non-crystalline HfO2 with 6.7 surface OH groups per square nanometer, reaction O-H* + SiMe2(nOct)(NMe2) → O-SiMe2(nOct)* + HNMe2 (SiMe2(nOct)(NMe2) = (dimethylamino)dimethyl(octyl)silane), lateral cell area 2.39 nm², under 10 Pa of gas; transition-state theory on optB88-vdW//r2SCAN+rVV10 (remark: not checked against measurements; one patch of a glass that a learned potential made); Arrhenius activation energy of desorption of the gaseous product (250 °C) 0.65 eV; log10 of the rate constant of desorption of the gaseous product in s⁻¹ (250 °C) 10.0